RPBE//rev-vdW-DF2 run on cyclo[CH(O)CHCHCHCHCH] adsorbed on Ru(10-11) (remark: the same calculation in rev-vdW-DF2 missed its lab check) finished: formation energy (gas-phase references: H2O, CH4, H2) = 7.00 eV
HISS run on nitrogen-on-oxygen substitutional defect in InGaZnO4 (amorphous, low density, 5.53 g/cm³), at an O site originally bonded to Ga at 1.85 Å, Zn at 1.87 Å, Zn at 1.97 Å, Fermi level at the conduction band minimum, against ½N2 and ½O2 (remark: a learned potential made the glass; not checked against measurements, and a related check on crystals missed; one site in one model) finished: formation energy at charge +1 = 5.90 eV, formation energy at charge -1 = 4.30 eV
optB88-vdW//rev-vdW-DF2 run on Ir(CH2CHCHCH2) on Ir(211) (remark: the same calculation in rev-vdW-DF2 missed its lab check) finished: formation energy w.r.t. Ir(s) + CH4(g) + H2(g) = 1.99 eV
DD-PBE0 run on interstitial O in amorphous In-Ga-Zn oxide (In:Ga:Zn = 2:1:3), at a site where it rests at charge 0 as a peroxide ion, with O bonded to In at 2.09 Å, In at 2.19 Å, and O bonded to In at 2.20 Å, Zn at 2.24 Å, Fermi level at the conduction band minimum, against ½O2 (remark: a learned potential made the glass; not checked against measurements, and a related check on crystals missed; one site in one model) finished: formation energy at charge 0 = 0.96 eV, formation energy at charge -2 = -1.57 eV
optB88-vdW//rev-vdW-DF2 run on TiHBr3 adsorbed on the (110) facet of Al3Ti with Al as the terminating layer (remark: the same calculation in rev-vdW-DF2 missed its lab check) finished: formation energy w.r.t. Ti(s) + HBr(g) + H2(g) = -6.20 eV
rev-vdW-DF2 run on MoCp(NO) adsorbed on Mo(110) (remark: this method missed its lab check) finished: formation energy E_f with respect to solid molybdenum and gaseous CH4, NH3, H2O and H2 = 4.88 eV
r2SCAN meta-GGA run on near-interfacial H_i defect in an a-HfO2/a-InGaZnO4 stack, 0.3 Å into the amorphous HfO2 from interface 1, bonded to 1 O at charge +1, bonded to 1 In + 1 Zn at charge -1, Fermi level at the VBM of amorphous InGaZnO4, against H2 molecules (remark: one site in one model; its depth differs with its charge; not checked against measurements) finished: formation energy of the defect with charge q = -1 = 2.99 eV
rev-vdW-DF2 run on Cl-precovered (10.3 atoms/nm²), Si-terminated C54-TiSi2(111) with adsorbed SiH3, 1.36 nm² cell (remark: this method missed its lab check on clean surfaces; the surface itself rearranges; the layer rearranges into a lower form than its reference; the layer has a lower arrangement that the search missed; may include a further rebuilding of the surface) finished: formation energy ΔE_f with respect to gaseous SiH4 and H2 = 0.27 eV, change in adsorption energy relative to the clean surface (positive = weaker binding) = 0.67 eV
rev-vdW-DF2 run on acac adsorbed on Ni(111), acac: acetylacetonate (remark: this method missed its lab check) finished: formation energy (gas-phase references: CH4, H2O, H2) = 4.24 eV
RPBE//rev-vdW-DF2 run on MoO2(NH3) on β-Mo2N(001) with both Mo and N atoms in the terminating layer (remark: the same calculation in rev-vdW-DF2 missed its lab check) finished: formation energy relative to Mo(s), NH3(g), H2O(g) and H2(g) = -2.09 eV
RPBE//rev-vdW-DF2 run on adsorbed Al(CH3)3Cl on Al-terminated θ-CuAl2(001) (remark: the same calculation in rev-vdW-DF2 missed its lab check; some starts fell apart, so it may be short-lived) finished: formation energy relative to Al(s), CH4(g), HCl(g) and H2(g) = 0.58 eV
r2SCAN meta-GGA run on O_i in a-In-Ga-Zn-O (In:Ga:Zn = 2:3:1), at a site where it rests at charge 0 as a peroxide ion, with O bonded to Ga at 1.97 Å, In at 2.33 Å, In at 2.58 Å, and O bonded to In at 2.29 Å, In at 2.43 Å, Fermi level at the conduction band minimum, against ½O2 (remark: a learned potential made the glass; not checked against measurements, and a related check on crystals missed; one site in one model) finished: formation energy at charge 0 = 0.69 eV, formation energy at charge -2 = -1.45 eV